substrate-free film of 3 cation layers cut parallel to (100) from crystalline SnO₂ of the α-PbO₂ structure type (Pbcn), Miller indices referred to a 4.7 × 5.7 × 5.2 Å cell, clean surface by r²SCAN+rVV10 (remark: not checked against measurements) => mean metal–ligand bond distance ⟨d⟩ in metal layer 1 numbered from the surface and averaged over the two faces 2.022 Å, mean metal–ligand bond distance ⟨d⟩ in metal layer 2 numbered from the surface and averaged over the two faces 2.057 Å
freestanding (211)-oriented antipolar Pbca ZrO₂ thin film with a thickness of 5 cation layers, reference cell for hkl: 10.1 × 5.3 × 5.1 Å, adsorbate loading per face: 3 HF per 91 Å² by r²SCAN+rVV10 (remark: not checked against measurements) => mean metal–ligand bond distance ⟨d⟩ in metal layer 1 numbered from the surface and averaged over the two faces 2.143 Å, mean metal–ligand bond distance ⟨d⟩ in metal layer 2 numbered from the surface and averaged over the two faces 2.151 Å, mean metal–ligand bond distance ⟨d⟩ in metal layer 3 numbered from the surface and averaged over the two faces 2.150 Å
a free-standing (0001) film of 6 cation layers cut from wurtzite (P63mc) GaN, 2×2 cell, with 4 × (Cl⁻ added on the positive face and H⁺ added on the negative face) per 35 Å² cell by r²SCAN+rVV10 (remark: not checked against measurements; the relaxation didn't fully converge) => mean cation–anion bond length in cation layer 1 (numbered from the positively polarized face) 2.031 Å, mean cation–anion bond length in cation layer 2 (numbered from the positively polarized face) 1.950 Å, mean cation–anion bond length in cation layer 3 (numbered from the positively polarized face) 1.950 Å, mean cation–anion bond length in cation layer 4 (numbered from the positively polarized face) 1.951 Å, mean cation–anion bond length in cation layer 5 (numbered from the positively polarized face) 1.953 Å, mean cation–anion bond length in cation layer 6 (numbered from the positively polarized face) 1.939 Å
isolated HfO₂(011) slab of 5 cation layers cleaved from the bulk polar orthorhombic Pmn21 phase, Miller indices on a 3.4 × 5.1 × 3.8 Å lattice, 1 HF per 43 Å² cell on each face, face names set by the polarization of the unrelaxed cut by r²SCAN+rVV10 (remark: not checked against measurements; the film left that phase as it relaxed, and what it became depends on the search) => mean cation–anion bond length in cation layer 1 (numbered from the positively polarized face) 2.112 Å, mean cation–anion bond length in cation layer 2 (numbered from the positively polarized face) 2.120 Å, mean cation–anion bond length in cation layer 3 (numbered from the positively polarized face) 2.119 Å, mean cation–anion bond length in cation layer 4 (numbered from the positively polarized face) 2.116 Å, mean cation–anion bond length in cation layer 5 (numbered from the positively polarized face) 2.109 Å